First-principles data

When TlAgF4 in P21/c, #14 is calculated with HSE06, the calculated energy gap is 1.20 eV. When Cr2CAs in P63/mmc, #194 is calculated with PBEsol (remark: the magnetic order is undecided), the magnetization M is 0.25 μ_B/atom. When Zr6MnBi2 in P-62m is calculated with r2SCAN, the maximum on-site magnetic moment is 3.02 μB, the saturation magnetic polarisation J_s is 0.00 T, the absolute value of the spin polarization at E_F is 0.00 % and the magnetic energy difference ΔE = E_other − E_FM (lowest-energy other order) is -15 meV per magnetic atom. We ran r2SCAN on Sc2Ir in Fd-3m and found that its calculated energy gap is 0.00 eV. When Mn2Ga2O5 in P63/mmc, #194 is calculated with r²SCAN+U, the maximum on-site magnetic moment is 3.95 μB, the saturation magnetic polarisation J_s is 0.00 T and the magnetic energy difference ΔE = E_other − E_FM (lowest-energy other order) is -140.2 meV per magnetic atom. We ran r²SCAN+U on W2O5 (tungsten pentoxide) in Cm, #8 and found that its volumetric mass density is 5.27 g/cm³ and its signed distance to the hull of all other phases (positive above) is 159 meV per atom. We ran r2SCAN on CuGa3O6 in Pna21 and found that its maximum on-site magnetic moment is 1.03 μB, its saturation magnetic polarisation J_s is 0.00 T and its magnetic energy difference ΔE = E_other − E_FM (lowest-energy other order) is -5 meV per magnetic atom. We ran r²SCAN+DMFT at 600 K with a fixed double counting, paramagnetic on MnCo3B4 in Pm and found that its band gap of the paramagnetic state from DMFT is 0.0 eV, its largest instantaneous local magnetic moment along one axis from DMFT is 2.03 μB and its largest long-time local moment (z component, paramagnetic DMFT) is 0.74 μB. When NbCrGe in P4/nmm, #129 is calculated with r2SCAN, the bulk modulus is 154 GPa. We ran r2SCAN on Lu2RuO6 in C2/c, #15 and found that its maximum on-site magnetic moment is 0.84 μB, its saturation magnetic polarisation J_s is 0.00 T and its magnetic energy difference ΔE = E_other − E_FM (lowest-energy other order) is -19 meV per magnetic atom. When BeCN2 in P63cm, #185 is calculated with r2SCAN, the bulk modulus is 201 GPa. We ran r²SCAN+U on Mg7VO8 in R-3m, #166 and found that its volumetric mass density is 3.86 g/cm³ and its signed distance to the hull of all other phases (positive above) is 0 meV per atom. When VMoC in C2/m, #12 is calculated with r2SCAN, the formation energy from the elements is -0.31 eV per atom. When ZnPtO2 in P-6m2 is calculated with r2SCAN, the volumetric mass density is 10.75 g/cm³, the signed distance to the hull of all other phases (positive above) is 233 meV per atom, the cohesion energy is 4.06 eV per atom and the electronic DOS g(E_F) is 0.56 per eV per atom. We ran r2SCAN on Tb2MgS4 in Cmc21, #36 and found that its volumetric mass density is 5.11 g/cm³ and its signed distance to the hull of all other phases (positive above) is 18 meV per atom. When Tb2MgS4 (MnY2S4 type) is measured, the density is 5.15 g/cm³ (X-ray). When bcc Fe in Im-3m is calculated with r2SCAN, the magnetization M is 2.65 μ_B/atom. When it is measured, the saturation moment per atom is 2.22 μB (ground state). When La3ScAs4 in R3m is calculated with r²SCAN+rVV10, the volume per atom is 27.0 Å^3/atom. We ran r2SCAN on ScAl2N3 in P3m1, #156 and found that its maximum on-site magnetic moment is 0.35 μB, its saturation magnetic polarisation J_s is 0.01 T, its absolute value of the spin polarization at E_F is 64 % and its magnetic energy difference ΔE = E_other − E_FM (lowest-energy other order) is 8 meV per magnetic atom. We ran r²SCAN+rVV10 on Si3N4 (silicon nitride) in I-42m, #121 and found that its formation energy from the elements is -1.16 eV per atom. Experiment gives Si3N4 (β, P63) a formation enthalpy of -827.8 kJ/mol. When Ti8Co2ZnC8 in I4/mmm, #139 is calculated with r2SCAN, the maximum on-site magnetic moment is 1.55 μB, the saturation magnetic polarisation J_s is 0.00 T, the absolute value of the spin polarization at E_F is 0.00 % and the magnetic energy difference ΔE = E_other − E_FM (lowest-energy other order) is -5 meV per magnetic atom. We ran r2SCAN on Mg3ScN3 in R-3 and found that its volume per atom is 12.2 Å^3/atom. When the (110) surface of zinc-blende CuCl in F-43m is calculated with r2SCAN, the ionisation energy is 5.33 eV. When La2AlWN5 in C2/m, #12 is calculated with r2SCAN, the volumetric mass density is 6.29 g/cm³, the signed distance to the hull of all other phases (positive above) is 130 meV per atom and the cohesion energy is 6.15 eV per atom. When Sn2O4Se in P2/m, #10 is calculated with r²SCAN+rVV10, the volume per atom is 14.3 Å^3/atom.